Simulation summary

bare θ-TaN(0001), ending in Ta, ordered monolayer of the amine C12H27N (R-NH2 → RNH2*, R = dodecyl), 5.38 molecules per nm², 2 per cell | optB88-vdW on rev-vdW-DF2 geometries (remark: not checked against measurements; noisy by about 0.05 eV) | bare-surface work function Φ_0: 5.26 eV